crystal, method, remark, thermochemical threshold at 0 K [eV]
gas-phase dissociative electron attachment e⁻ + Al(vinyl)Cl → AlCl⁻ + C2H3, ωB97M-V//ωB97X-D3(BJ), not checked against measurements, 1.64